First-principles data

* body-centered cubic ruthenium metal: PBE (remark: doubtful: the cell is unstable against strain in DFT) elastic stiffness coefficient c11 46.19 GPa, elastic stiffness coefficient c12 396.8 GPa, elastic stiffness coefficient c44 177.1 GPa
* IrRu2TiO8 (P2/m, no. 10): vdW-DF2 density of states within about 0.4 eV of the Fermi energy 0.621 states/eV per atom
* AgFe3 (Pm-3m, no. 221): LDA elastic stiffness coefficient c44 132.5 GPa, max. atomic spin moment ms 2.224 μB, Hill-averaged Poisson ratio 0.273, polycrystalline P-wave velocity 5.219 km s⁻¹, transverse elastic wave velocity in the polycrystal 2.916 km s⁻¹, ΘD (elastic) 422.3 K
* YSc2In3N6 (Cm): PBE computed smallest direct gap 1.560 eV
* high quartz (silicon dioxide), -1.5% uniaxial deformation along [0001]: PBE strain-induced change in total energy 0.969 meV/atom, uniaxial normal stress (compression negative) -1.445 GPa
* Ge2Si (I4/mmm, no. 139): r2SCAN average Fermi velocity 11.67 10⁵ m/s, relative total energy (Cmcm phase taken as zero) 586.7 meV/atom
* HgAuPd2 (Fm-3m, no. 225): SevenNet-l3i5 (machine-learned potential) (remark: doubtful: the cell is unstable against strain in DFT) elastic stiffness coefficient c11 122.9 GPa, elastic stiffness coefficient c12 132.2 GPa, elastic stiffness coefficient c44 63.55 GPa
* ZnAgZrC2 (I-4m2, no. 119), pressure: 3 GPa: PBEsol volume 17.9 Å³ per atom
* Ni2Sc2N3Cl3 (P-6m2, no. 187): revPBE total magnetic moment per atom 0.25 μB/atom
* ordered Ge1.5Si1.5N4 (R3, no. 146): PBE a-axis length 9.445 Å, lattice constant c 5.800 Å, crystallographic density Dx 4.604 g/cm^3, mean NN distance 1.775 Å, shortest N–X distance (X in the first shell) 1.742 Å, maximum distance from N to its first-shell neighbors 1.876 Å
* GaMn3 (Pm-3n, no. 223): r2SCAN (remark: doubtful) volume 15.4 Å³ per atom
* rutile cobalt fluoride: PBEsol (remark: doubtful) lowest zone-center optical phonon frequency (negative if imaginary) 59.49 cm-1
* NbTiSi4 (C2/m), on the lattice of ZrTiSi4: WC density of states within about 0.4 eV of the Fermi energy 0.422 states/eV per atom
* ZrTi3O8 (Cm), +3% biaxial strain in the (010) plane: PBEsol volume 12.5 Å³ per atom
* ordered Si0.5Ge0.25Sn0.25 (P3m1, no. 156), biaxially strained by +2.4% in the (11-20) plane: r2SCAN computed bandgap energy 0.00 eV
* RuCo3Li3O8 (R-3m, no. 166): PBE+U a-axis length 5.767 Å, lattice constant c 14.41 Å